NbSiC$_2$ [P6$_3$mc], Si-site Ga ($\mathrm{Ga_{Si}}$), 25% Ga substitution / PBE+SOC / density of states within about 0.4 eV of the Fermi level 0.336 states/eV per atom
InZr$_2$C MAX phase, In-site Al ($\mathrm{Al_{In}}$), 12.5% Al substitution / PBEsol / density of states within about 0.4 eV of the Fermi level 0.337 states/eV per atom
Zn$_5$Cd [P$\bar{6}$m2], Zn-site In ($\mathrm{In_{Zn}}$) (site 3 of 3), 1 of 20 replaced / PBEsol / density of states within about 0.4 eV of the Fermi level 0.301 states/eV per atom
AcN [P6$_3$mc], N-site Ge ($\mathrm{Ge_{N}}$), 1 of 24 replaced / PBEsol / density of states within about 0.4 eV of the Fermi level 0.262 states/eV per atom
NbTi3Si4 [Pmmm], Hf substituting for Ti (site 1 of 3), under +1% of biaxial strain in the (001) plane (on the ordered crystal's own axes), 8.33% Hf / PW91 / density of states within about 0.4 eV of the Fermi level 0.604 states/eV per atom
WVS2Te2 [P-6m2, #187], In(V), 1/4 substitution / PBE+D3(BJ) / density of states within about 0.4 eV of the Fermi level 0.279 states/eV per atom / net spin moment of the cell 0.001 μB / largest spin moment on one atom 0.006 μB
RuCoAl2 [Fm-3m], Cd substituting for Al, 1 in 16 / PBEsol (remark: doubtful) / density of states within about 0.4 eV of the Fermi level 0.574 states/eV per atom
SnReS4 [P-6m2], Sb substituting for S (next to 3 Re), 1 in 16 / LDA / density of states within about 0.4 eV of the Fermi level 0.355 states/eV per atom